Computed values

| compound | symmetry | theory | result |
|---|---|---|---|
| Ba5Au2Ga2 | Cmce, no. 64 | DFT (r2SCAN) | number of electrons in occupied 4p states per Ga atom 2.9; occupied Ga 4p band centre relative to EF -1.15 eV |
| In4P6N12S | Cm, no. 8 | DFT (r2SCAN) | number of electrons in occupied 5s states per In atom 1.2; centre of gravity of the occupied In 5s states with respect to the top of the valence band -4.49 eV; number of electrons in occupied 5p states per In atom 0.9; centre of gravity of the occupied In 5p states with respect to the top of the valence band -4.89 eV; number of electrons in occupied 3p states per P atom 1.2; centre of gravity of the occupied P 3p states with respect to the top of the valence band -8.77 eV |